First-principles data

[r2SCAN meta-GGA] Si at the symmetric Σ7 [1̄11] tilt grain boundary on the (321) plane in bcc Mo, areal solute density 1/0.93 nm⁻² (remark: not checked against measurements): free-surface segregation energy, ΔE_seg^FS, relative to substitutional solute in bulk Mo, for the lowest-energy site on either fracture surface (negative = segregation favored) = -1.54 eV